Task: estimate the PBEsol on r²SCAN geometries result for an extra Bi atom in organosilicate glass (SiCOH) with two methyl groups to three Si (charge +1, Fermi level at mid-gap, mean over cells' lowest sites) (remark: not checked against measurements; the glass is a bond-switching model).
Answer: E_sol vs. bulk Bi 2.79 eV and solution energy relative to a free Bi atom -0.11 eV